First-principles data

Calculations on ordered Mg0.25Hg0.25Zn0.5Te0.75Se0.25 in P1 with r2SCAN yield a bulk modulus B_0 of 46 GPa. With HSE06, we obtain for Ca2Ru2BC in P4mm (remark: doubtful) a Poisson's ratio from the Hill-averaged bulk and shear moduli of 0.225. With HSE06, we obtain for a Ba-on-Sr substitution in ordered Sr0.5Ca0.5Bi3 in P4/mmm (1 in 4) (remark: doubtful) a DOS within ~0.4 eV of E_F of 0.478 states/eV per atom. With r2SCAN, we obtain for a neutral Ge-on-Sn antisite defect (site 5 of 6) in ordered Sn0.6Ge0.2Si0.2 in Cm (30-atom cell, from the pure elements) a formation energy E_f of 0.08 eV. Calculations on Sr5CaAs4P2 in Amm2 with PBEsol yield a Ca3As2P–Sr3As2P mixing energy (P-62m endmembers as reference) of 5.886 meV/atom. With HSE06, we obtain for Cu substituting for Rh (site 1 of 4) in Mg2Rh9Zn in P4/mmm (1 in 36) a substitutional energy of 0.21 eV. Calculations on LuS2 in P21/c with r2SCAN (remark: doubtful: it includes the strain energy of another functional's geometry) yield an enthalpy of formation of -1.87 eV/atom. Calculations on an Y-on-Hf substitution (12-fold site) in Hf5Te4 in I4/m (6.67% Y) with PBEsol yield a DOS within ~0.4 eV of E_F of 0.575 states/eV per atom.